Calculations on HfMoW₂Si₄ (space group Pmmm, orthorhombic) with OFR2 yield a density of states within about 0.2 eV of the Fermi energy of 0.575 states/eV per atom.
With r²SCAN, we obtain for SiSTe (space group P2/m, monoclinic) (remark: doubtful: it includes the strain energy of another functional's geometry) a heat of formation of -0.20 eV/atom.
With r²SCAN, we obtain for IrNi₃Ge₂Si₂ (space group Amm2, orthorhombic) a crystal density of 9.244 g cm⁻³, a mean nearest-neighbor separation of 2.359 Å, a lattice constant a of 3.392 Å, a cell length b of 6.284 Å, a c-axis lattice parameter of 9.603 Å and an average distance from the Ir site to its 6 nearest neighbors of 2.482 Å.
Calculations on Ti₂WMoCo₈ (space group P3m1, trigonal) with r²SCAN (remark: doubtful) yield an elastic constant C13 of 138.8 GPa, an elastic constant C33 of 336.6 GPa, an elastic constant C44 of 64.08 GPa, a highest spin moment of any atom of 1.777 μ_B, a Hill-averaged Poisson ratio of 0.332 and a polycrystalline longitudinal sound velocity of 5.735 km s⁻¹.
With HSE06+D3(BJ), we obtain for C32H22CuN8O4S4 (space group P1) (at 2 GPa) (remark: doubtful: the cell isn't fully relaxed) a direction-averaged hole mass mh (harmonic mean) of 3.961 mₑ and a highest spin moment of any atom of 0.460 μ_B.
With LDA, we obtain for BaHgZn₂ (space group R3m, rhombohedral) (in the unit cell of BaMgZn₂) a calculated band gap Eg of 0.00 eV.
With MACE-MPA-0 (machine-learned potential), we obtain for WGeO₄ (space group P4̄2₁m, tetragonal) a Voigt–Reuss–Hill shear modulus of 92.69 GPa, an E_Hill of 237.5 GPa, an elastic constant C11 of 240.7 GPa, an elastic constant C12 of 157.2 GPa, an elastic constant C13 of 116.7 GPa and an elastic constant C33 of 381.4 GPa.
Calculations on NbNi₇ (space group P6̄m2, hexagonal) with r²SCAN yield a heat of formation of -0.06 eV/atom.
Calculations on Zr₄C₂PSe (space group P6̄m2, hexagonal) with MACE-MPA-0 (machine-learned potential) (remark: without LO-TO splitting) yield an ω_max(Γ) of 435 cm-1.
With HSE06, we obtain for Na₃AlF₆ (space group I4/mmm, tetragonal) (under 5 GPa) (remark: doubtful) a direction-averaged hole mass mh (harmonic mean) of 4.767 mₑ.
With MACE-MPA-0 (machine-learned potential), we obtain for Fe₆Mn₅Ni (space group Immm, orthorhombic) a mean atomic volume of 11.0 Å³ per atom.
With HSE06, we obtain for Rb2CdSiTe4 (space group I-42m) a heat of formation of -0.72 eV/atom.
Calculations on TaNb2WC4 (space group R3m) (on the lattice of ZrNb2WC4) with r²SCAN yield an incompressibility of 280 GPa.
Calculations on In₆Al₃GaP₁₀ (space group Pm, monoclinic) ((100) biaxial strain, ε = -4.5%) with PBEsol yield a calculated smallest direct gap of 0.843 eV.
With SevenNet-l3i5 (machine-learned potential), we obtain for MgMoMn₂B₄ (space group Pmmm, orthorhombic) a wavenumber of the lowest-lying optical phonon at the Brillouin zone centre (negative if imaginary) of 96.72 cm-1.
With r²SCAN, we obtain for Ru₁₁Si₅ (space group Pm3̄m, cubic) (remark: doubtful: the cell is unstable against strain in DFT) a polycrystalline longitudinal sound velocity of 6.065 km s⁻¹, a vt (polycrystal) of 2.602 km s⁻¹ and a ΘD (elastic) of 371.3 K.
Calculations on Ta2RuSi2 (space group P4/mbm) with PBEsol yield an incompressibility of 233 GPa.
With TM, we obtain for Nb₅MoCo₄ (space group P4/mmm, tetragonal) ((001) biaxial strain, ε = -0.5%) a calculated band gap Eg of 0.00 eV.
With HSE06, we obtain for NaCrO2 (space group C2/m) (on the lattice of InCrO2) a calculated band gap Eg of 1.33 eV.
With PBEsol, we obtain for Zn₃Se₂Te (space group P3m1, trigonal) a calculated smallest direct gap of 0.491 eV.
Calculations on Y₂ScAlO₆ (space group C2/m, monoclinic) with SCAN yield a direction-averaged hole mass mh (harmonic mean) of 1.085 mₑ.
Calculations on MgLa₂SiSe₆ (space group R3̄, rhombohedral) with PBEsol+D3 yield a mean atomic volume of 23.7 Å³ per atom.
Calculations on Ge2Sn3ZnO6 (space group P4mm) with rVV10 yield a CBM effective mass of 0.68 mₑ.
With PET-OMat-S (machine-learned potential), we obtain for Sr2Co3O5 (space group Cmmm) (remark: without LO-TO splitting) an ω_max(Γ) of 543 cm-1.